First-principles data

| crystal | space group | case | method | result |
|---|---|---|---|---|
| Zn₉Pt₂Y₃ | No. 12 | - | hybrid DFT (HSE06) | electronic density of states near the Fermi level (within about 0.4 eV) 0.383 states/eV per atom |
| Nb₂CSTe | No. 156 | Te-site As, substituted fraction x = 1/7 | rVV10 | calculated E_LUMO − E_HOMO 0.000 eV |